compound & symmetry & system & theory & remark & surface energy γ [J/m2] \\
\hline
Au5Pt & C2/m & (100) surface, film 7.1 angstroms in thickness & PET-OMat-S (machine-learned potential) & - & 0.79 \\
NiCoGeSi & P4mm & (110) surface, film 4.4 angstroms in thickness & DFT (PBE) & doubtful: it includes the strain energy of another functional's geometry & 0.94 \\